Compound, Space group, Case, Theory, Remark, Total spin moment m_s of the cell [μ_B], Maximum site-projected spin moment [μ_B]
germanium(IV) nitride, I-43d, "Al_Ge defect, 1 in every 12 substituted", GGA-PBE, -, 1, 0.094
Li2NbO6Sb, R3, "Ni_Li defect (6-fold site), 1 in every 8 substituted", PBE+U, "doubtful: the moment doesn't fit the electron count, so bands are partly filled on this k-mesh", 1.959, 1.697
GeMg2O6Si, R3, "neutral Mg_Ge defect, 40-atom supercell", GGA-PBEsol, -, 1.999, 0.159
IIn2Sb, -, "Se_I defect in a sheet, doped with 25% selenium", revTPSS, "doubtful: the moment doesn't fit the electron count, so bands are partly filled on this k-mesh", 0.556, 0.058
cobalt aluminum oxide spinel, -, "neutral V_Al defect, 28-atom supercell", GGA-PBEsol, doubtful, 0.000, 2.803
SiCO4, C2221, "N substituting for O (site 1 of 2), 6.25% N", GGA-PBEsol, -, 1, 0.790
GaAlO3, Cm, "neutral Ga vacancy (6-fold site), 30-atom cell", DFT-LDA, -, 3, 0.292
CuPt-ordered InGaP2, R3m, "Pb substituting for In, 1 in 7", GGA-PBEsol, doubtful, 0.336, 0.040
cubic double perovskite caesium silver indium bromide, -, "Se_Br defect, doped with 8.33% selenium", r²SCAN, -, 1, 0.472
CdSe5Zn4, R3m, "Sb_Se defect (site 3 of 5), doped with 20% antimony", RPBE, doubtful, 0.184, 0.135
GaAlNP, R3m, "neutral Ga-on-P antisite, 28-atom cell", PBE+D4, "doubtful: the moment doesn't fit the electron count, so bands are partly filled on this k-mesh", 1.334, 0.417
Al5BN6, R3, "neutral V_Al defect (site 2 of 3), 48-atom supercell", r²SCAN, -, 3, 0.536